Ru(0001), with a quarter layer of O in hcp hollows (2×2), reaction SiMe3(NMe2) → SiMe3* + NMe2* (SiMe3(NMe2) = (dimethylamino)trimethylsilane), 1.01 nm² cell, gas at 10 Pa | transition-state theory on r2SCAN+rVV10 (remark: this method missed its lab check on sticking probabilities; a higher saddle may lie on the way; with estimated vibrations) | log10 of the first-order pre-exponential factor for reaction of the adsorbed species in s⁻¹ at 250 °C 11.4 | log10 of the rate constant from the adsorbed state in s⁻¹ at 250 °C 6.0
OH-terminated amorphous SiO$_2$ (4.1 OH nm⁻²), reaction O-H* + Ru(PhEt)(Et-chd) → O-Ru(PhEt)(Et-chd·H)* (Ru(PhEt)(Et-chd) = (1-ethyl-1,4-cyclohexadiene)(ethylbenzene)ruthenium) at a full inhibitor layer of bis(dimethylamino)dimethylsilane (bound by SiMe2(NMe2)2 + H* → SiC4H12N* + C2H7N; 2.1 per nm²), A = 1.45 nm², P = 10 Pa | transition-state theory on r2SCAN+rVV10 (remark: not checked against measurements; a structure isn't fully relaxed; from a constrained structure, not a true saddle; includes a rearrangement of the surface; one patch of a glass that a learned potential made; the slab has a lower form; with estimated vibrations) | log10 of the first-order pre-exponential factor for reaction of the adsorbed species in s⁻¹ at 250 °C 13.0 | log10 of the rate constant from the adsorbed state in s⁻¹ at 250 °C -24.7